First-principles data

With DFT-r2SCAN, we obtain for a substitutional Ir impurity at the Pt site (site 1 of 3) in Sr$_{2}$HfPt$_{4}$Ge$_{3}$ (C222, orthorhombic) (1-in-12 replacement) a density of states within about 0.4 eV of the Fermi energy of 0.529 states/eV per atom. Calculations on a substitutional Hf impurity at the Mg site in B4 MgSe (1-in-24 replacement) with PBEsol+SOC (remark: doubtful: the moment doesn't fit the electron count, so bands are partly filled on this k-mesh) yield a total magnetic moment per cell of 1.702 Bohr magnetons, a highest spin moment of any atom of 0.939 Bohr magnetons and a highest atom-resolved orbital moment m$_{L}$ in absolute value of 0.303 Bohr magnetons. With DFT-r2SCAN, we obtain for Pd3Ag2Hg2 (C2/c) a density of states within about 0.4 eV of the Fermi energy of 0.304 states/eV per atom. Calculations on Ti$_{6}$AuGa$_{5}$ (Immm, orthorhombic) with DFT-r2SCAN yield an atomic volume of 15.6 A^3/atom. With DFT-PBEsol, we obtain for TaVGe (Imma, orthorhombic) a B$_{0}$ of 205 GPa. With DFT-PBEsol, we obtain for LiAgAl$_{2}$Se$_{4}$ (I$\bar{4}$, tetragonal) a unit-cell parameter a of 5.878 Å, a lattice parameter c of 10.87 Å, a mass density of 4.287 g/cc, an average nearest-neighbor distance of 2.443 Å and a mean separation ⟨d⟩ between aluminum and its 4 closest neighbors of 2.399 Å. Calculations on the (10-11) surface of Co4Pd (R-3m) (8.8 Å film) with DFT-PBEsol yield a net magnetic moment μ of 1.47 Bohr magnetons per atom. Calculations on a substitutional S impurity at the Se site (next to 1 Cu and 2 In) in CuIn$_{4}$AlSe$_{8}$ (P$\bar{4}$2m, tetragonal) (1-in-16 replacement) with evGW@r2SCAN yield a calculated largest energy gap near the Fermi level of 0.913 eV and a calculated energy gap between occupied and unoccupied states of 0.913 eV.